Simulation summary

Formula & Space group & System & Theory & Remark & Result \\
\hline
FeNi7 & Fm-3m & - & the RPA on a reaction (on r2SCAN's orbitals) & - & energy given off on taking up solid S by the RPA 0.84 eV per S atom \\
Zn$_5$Hf$_3$ & Cmcm, orthorhombic & (113)-oriented surface & r2SCAN meta-GGA & - & work function 3.98 eV \\
InBaO$_3$ & Pm$\bar{3}$m, cubic & (110)-oriented surface & r2SCAN meta-GGA & - & surface energy 0.80 J/m² \\
NiTh$_4$Ge$_8$ & Pmm2, orthorhombic & (100)-oriented surface, nonmagnetic calculation & r2SCAN meta-GGA & - & surface energy 1.06 J/m² \\
V$_{12}$La$_{11}$O$_{36}$ & P1, triclinic & - & a test of r2SCAN+U's magnetic order (no splitting calculated) & not an altermagnet & mean altermagnetic splitting in HSE06 0.000 eV \\
MgY$_3$N & Imma, orthorhombic & - & r2SCAN meta-GGA & - & calculated band gap 0.00 eV \\
Ti3Al5 & Pmmm & (010) surface & r2SCAN meta-GGA & - & surface energy 2.07 J/m² \\
cadmium cyanamide & R$\bar{3}$m, rhombohedral & - & HSE06 hybrid DFT & - & calculated band gap 3.63 eV \\
Mg$_3$SeS$_2$ & P$\bar{3}$m1, trigonal & - & r2SCAN meta-GGA & - & net moment 0.00 μB per atom \\
Ba8Y4CuMo3O24 & I4/mmm & - & harmonic phonons (r2SCAN+U+rVV10, with PBEsol+U's Born charges) & - & lowest optical phonon at Γ (negative if imaginary) by r2SCAN+U -64 cm⁻¹; highest phonon at Γ without the LO shift by r2SCAN+U 847 cm⁻¹; lowest phonon among the waves that double the cell (negative if imaginary) by r2SCAN+U -60 cm⁻¹; most imaginary phonon (negative, or 0 if there is none) by r2SCAN+U -64 cm⁻¹; top of the phonon spectrum by r2SCAN+U 847 cm⁻¹ \\
Pt$_3$PdLaB & P6/mmm, hexagonal & - & r2SCAN meta-GGA & - & bulk modulus 175 GPa \\
Ga$_3$Fe$_2$Mn & Cmmm, orthorhombic & - & the RPA on formation and cohesion (on r2SCAN's orbitals) & - & cohesive energy by the RPA 3.37 eV per atom \\